First-principles data

GGA-PBEsol predicts that Zr3Sb (zirconium antimonide) (space group #223) has a logarithmically averaged phonon energy ħω_log of 12.8 meV, a λ_L (clean limit) of 71 nm, an intrinsic coherence length ξ_0 of 15 nm, a superconducting gap anisotropy on the Fermi surface of 33 % and a λ_ep⟨(ħω)²⟩ of 251 meV².